CdZn2Te3 in Imm2, No. 44 was studied in MACE-MPA-0 (machine-learned potential), where its atomic volume equals 32.0 Å³/atom.
Within PET-OMat-S (machine-learned potential), Sc2GaN3 in Immm (+2.4% uniaxial strain along [100]) is found to have a strain energy per atom of 6.808 meV atom⁻¹ and a uniaxial stress (tension positive) of 8.088 GPa.